| Crystal | Space group | Case | Functional | Remark | Largest local magnetic moment (spin contribution) [Bohr magnetons] |
|---|---|---|---|---|---|
| NiNbO4 | P2/c | (001) surface, 7.5 Å film | r2SCAN+rVV10 | - | 0.889 |
| NiCu2 | - | thin (010)-oriented layer, about 11 Å thick, with Ag for the outermost Cu | WC | doubtful | 0.346 |
| Ca3MnO4 | C2/m | under +0.5% of biaxial strain in the (010) plane ({110} on the underlying cubic axes) | PBEsol | - | 4.418 |
| BaMn2Sb2 | I4/mmm, tetragonal | substitutional strontium on the barium site, 1 in 5 | PBE | - | 3.635 |